Calculated properties

When Bi2Cd [P6/mmm] (at the lattice parameters of TlBi2) is calculated with GGA-PBE, the nearest-neighbor distance averaged over all atoms is 3.353 angstrom and the ⟨d⟩ from the Cd site to its 14 NNs is 3.687 angstrom.